When Ru on the Al site in alpha-aluminium oxide (space group R$\bar{3}$c) (charge -1, atom: Al with 6 O at 1.80 to 2.00 Å, 3.3 Å from the defect) is calculated with r²SCAN ΔSCF (remark: such values missed their lab check, which had only other elements), the Al 2p binding energy shift with respect to the pristine bulk is -0.55 eV, the initial-state contribution to the Al 2p core-level shift relative to the perfect crystal is -0.52 eV and the final-state contribution to the Al 2p core-level shift relative to the perfect crystal is -0.03 eV.

We ran PBEsol ΔSCF on HSE06 geometries on an Al atom (bonded to 5 O at 1.79 to 1.94 Å; 2.3 Å from the defect's centre; 5.5 Å into the amorphous Al2O3 from the interface) at an O vacancy (charge 0; 4.2 Å into the amorphous Al2O3 from the interface) in a stack of amorphous In$_3$GaZn$_2$O$_8$ with an amorphous Al$_2$O$_3$ overlayer (remark: atoms' shifts narrowly missed their lab check; one small model of the interface; the frozen core made Al's shifts 12% off in test molecules) and found that its change in the same atom's Al 2p binding energy on introducing the defect is -0.20 eV, its Al 2p initial-state shift referenced to the same atom without the defect is -0.08 eV and its final-state relaxation contribution to the Al 2p BE shift vs. the same atom with no defect is -0.12 eV.

When a H interstitial complexed with Al on the Zr site in m-zirconium oxide (charge 0, atom: Al with 6 O at 1.87 to 2.13 Å, part of the defect) is calculated with r²SCAN ΔSCF (remark: such values missed their lab check, which had only other elements), the Al 2p XPS chemical shift vs. Al on the Zr site (q = -1) is 0.15 eV, the initial-state term of ΔE$_B$(Al 2p) (reference: Al on the Zr site, defect charge -1) is 0.13 eV and the core-hole screening contribution to the Al 2p binding-energy shift with respect to substitutional Al_Zr with charge -1 is 0.02 eV.

We ran PBEsol ΔSCF on r²SCAN geometries on an Al atom (bonded to 4 O at 1.75 to 1.92 Å; 2.8 Å from the defect's centre; 3.3 Å into the amorphous Al2O3 from the electrode's outer plane) at an O vacancy (1.9 Å into the amorphous Al2O3 from the electrode's outer plane) in a stack of TiN(001)–amorphous Al$_2$O$_3$–TiN(001) junction with O added at an areal density of 5.2 nm⁻² (remark: atoms' shifts narrowly missed their lab check; one small model of the interface; the stack has a lower, rebuilt form; the frozen core made Al's shifts 12% off in test molecules) and found that its change in the same atom's Al 2p binding energy on introducing the defect is 0.56 eV, its Al 2p initial-state shift referenced to the same atom without the defect is 0.50 eV and its final-state relaxation contribution to the Al 2p BE shift vs. the same atom with no defect is 0.06 eV.

We ran PBEsol ΔSCF on HSE06 geometries on an Al atom (bonded to 4 As at 2.45 Å; 6.4 Å into the Al0.25Ga0.75As from the interface) in a stack of pseudomorphic Al0.25Ga0.75As on GaAs(001) (remark: atoms' shifts narrowly missed their lab check; one small model of the interface; the alloy is an ordered stand-in; the frozen core made Al's shifts 12% off in test molecules) and found that its Al 2p XPS peak shift toward higher binding energy from the average position inside the Al$_{0.25}$Ga$_{0.75}$As is 0.00 eV, its initial-state shift ΔE$_B$ of the Al 2p level relative to its mean in the interior of the Al$_{0.25}$Ga$_{0.75}$As is 0.00 eV and its final-state contribution to the Al 2p core-level shift relative to the mean line inside the Al$_{0.25}$Ga$_{0.75}$As is 0.00 eV.

When an Al atom (bonded to 4 O at 1.77 to 1.82 Å; 4.6 Å into the amorphous Al2O3 from the interface) in a stack of amorphous Al$_2$O$_3$ with an amorphous ZrO$_2$ overlayer is calculated with r²SCAN ΔSCF on HSE06 geometries (remark: atoms' shifts narrowly missed their lab check; one small model of the interface; the frozen core made Al's shifts 12% off in test molecules), the Al 2p binding energy shift relative to the average inside the amorphous Al$_2$O$_3$ is 0.27 eV.

We ran HSE06 ΔSCF on an Al atom (bonded to 3 N at 1.81 to 1.82 Å; 2.4 Å from the defect's centre; 5.9 Å into the Al0.25Ga0.75N from the interface at the Ga face (0001) of Al0.25Ga0.75N) at an N vacancy (charge +3; 6.1 Å into the Al0.25Ga0.75N from the interface at the N face (000-1) of Al0.25Ga0.75N) in a stack of Al$_2$O$_3$/Al$_{0.25}$Ga$_{0.75}$N(0001) stack (remark: atoms' shifts narrowly missed their lab check; one small model of the interface; the glass has partly ordered; the frozen core made Al's shifts 12% off in test molecules) and found that its change in the same atom's Al 2p binding energy on introducing the defect is 1.94 eV.

We ran HSE06 ΔSCF on r²SCAN geometries on Ru on the Al site in 2H-aluminum nitride (charge +1, atom: Al with 4 N at 1.88 to 1.96 Å, 4.8 Å from the defect) (remark: such values missed their lab check, which had only other elements) and found that its Al 2p binding energy shift with respect to the pristine bulk is 0.57 eV.

When an Al atom (bonded to 8 Ti at 2.66 to 2.78 Å and 1 La at 3.31 Å; bonded to the added La; 0.4 Å into the electrode from the electrode's outer plane) at La on Hf's site (2.8 Å into the monoclinic HfO2(001) from the electrode's outer plane) in a stack of monoclinic HfO2(001) between Ti3AlC(001) electrodes is calculated with LAK ΔSCF on r²SCAN geometries (remark: atoms' shifts narrowly missed their lab check; one small model of the interface; the stack's own moments are left out; the frozen core made Al's shifts 12% off in test molecules), the change in the same atom's Al 2p binding energy on introducing the defect is -0.16 eV.

We ran HSE06 ΔSCF on an Al atom (bonded to 4 O at 1.72 to 1.88 Å; 3.9 Å from the defect's centre; 4.7 Å into the amorphous Al2O3 from the interface) at interstitial H (charge +1; 5.1 Å into the amorphous Al2O3 from the interface) in a stack of amorphous SiO$_2$ with an amorphous Al$_2$O$_3$ overlayer (remark: atoms' shifts narrowly missed their lab check; one small model of the interface; includes a wider rearrangement of the stack; the frozen core made Al's shifts 12% off in test molecules) and found that its Al 2p CLS vs. mean BE inside defect-free a-Al$_2$O$_3$ is 0.67 eV.

When an Al atom (bonded to 5 O at 1.81 to 2.02 Å; 4.7 Å into the amorphous Al2O3 from the interface) in a stack of amorphous InGaZnO$_4$ with an amorphous Al$_2$O$_3$ overlayer is calculated with r²SCAN ΔSCF on HSE06 geometries (remark: atoms' shifts narrowly missed their lab check; one small model of the interface; the frozen core made Al's shifts 12% off in test molecules), the Al 2p binding energy shift relative to the average inside the amorphous Al$_2$O$_3$ is 0.44 eV.

When an Al atom (bonded to 4 O at 1.80 to 2.14 Å and 1 C at 2.06 Å; 1.1 Å into the amorphous Al2O3 from the interface at the C face (000-1) of 4H-SiC) in a stack of 4H-SiC(0001)/Al$_2$O$_3$ interface structure is calculated with PBEsol ΔSCF on HSE06 geometries (remark: atoms' shifts narrowly missed their lab check; one small model of the interface; the frozen core made Al's shifts 12% off in test molecules), the Al 2p binding energy shift relative to the average inside the amorphous Al$_2$O$_3$ is -0.58 eV, the Al 2p XPS shift (initial-state part, referenced to the average peak position inside the amorphous Al$_2$O$_3$ film) is -0.05 eV and the final-state contribution to the Al 2p core-level shift relative to the mean line inside the amorphous Al$_2$O$_3$ is -0.53 eV.

We ran HSE06 ΔSCF on an Al atom (bonded to 3 O at 1.80 to 1.82 Å and 1 As at 2.41 Å; 0.9 Å into the amorphous Al2O3 from the interface) in a stack of Al$_2$O$_3$ on the As-terminated (001) face of GaAs (remark: atoms' shifts narrowly missed their lab check; one small model of the interface; the frozen core made Al's shifts 12% off in test molecules) and found that its Al 2p binding energy shift relative to the average inside the amorphous Al$_2$O$_3$ is -0.97 eV.

When an Al atom (bonded to 4 O at 1.74 to 1.79 Å; 3.6 Å into the amorphous Al2O3 from the electrode's outer plane) in a stack of TaN(001)–amorphous Al$_2$O$_3$–TaN(001) junction with O added at an areal density of 4.8 nm⁻² is calculated with r²SCAN ΔSCF (remark: atoms' shifts narrowly missed their lab check; one small model of the interface; the stack has a lower, rebuilt form; the shift's zero is unsure by a few tenths of an eV; the frozen core made Al's shifts 12% off in test molecules), the ΔBE(Al 2p) vs. the mean in amorphous Al$_2$O$_3$ at 3–5.5 Å from the metal is -0.53 eV.

We ran PBEsol ΔSCF on HSE06 geometries on an Al atom (bonded to 4 O at 1.79 to 2.08 Å and 1 H at 1.79 Å; bonded to the added H; 0.3 Å into the amorphous InGaZn4O7 from the interface) at an O vacancy with added 2 H (charge +2; 1.2 Å into the amorphous Al2O3 from the interface) in a stack of amorphous Al2O3 on amorphous InGaZn4O7 (remark: atoms' shifts narrowly missed their lab check; one small model of the interface; includes a wider rearrangement of the stack; the frozen core made Al's shifts 12% off in test molecules) and found that its change in the same atom's Al 2p binding energy on introducing the defect is 0.62 eV, its Al 2p initial-state shift referenced to the same atom without the defect is 0.83 eV and its final-state relaxation contribution to the Al 2p BE shift vs. the same atom with no defect is -0.21 eV.

When substitutional Ge complexed with substitutional Al in diamond cubic silicon (charge -1, atom: Al with 3 Si at 2.41 Å and 1 Ge at 2.43 Å, part of the defect) is calculated with r²SCAN ΔSCF (remark: such values missed their lab check, which had only other elements; one k-point can split like atoms by about 0.3 eV), the Al 2p XPS chemical shift vs. Al on the Si site (q = -1) is 0.06 eV, the initial-state term of ΔE$_B$(Al 2p) (reference: Al on the Si site, defect charge -1) is 0.07 eV and the core-hole screening contribution to the Al 2p binding-energy shift with respect to substitutional Al_Si with charge -1 is -0.01 eV.